Calculated properties

An O atom (bonded to 1 In and 2 Ga; 3.66 Å from the defect) at interstitial H (charge -1; as a hydroxyl; nearest metals Zn at 2.4 Å, In at 2.7 Å, Zn at 2.8 Å, In at 2.9 Å and In at 2.9 Å) in amorphous InGaZnO4 of low density (5.24 g/cm³) was studied in r2SCAN meta-GGA (remark: not checked against measurements; a learned potential made the glass; it may ionize in a larger cell; metals trap two of the electrons, and in HSE06 such forms are almost never as stable as charge +1; without the cell's charged background, about 0.2 eV higher per unit of positive charge; with the core hole its sign may differ), where its initial-state O 1s core-level shift (CLS) from the mean O binding energy in the defect-free film equals 0.62 eV and its change in the atom's initial-state O 1s binding energy on introducing the defect equals -0.05 eV.